{"formula": "Ti2MoGe6", "sg": "C222", "case": "on the lattice of V2MoGe6", "xc": "DFT-HSE06", "calculated E_gap [eV]": 0.00}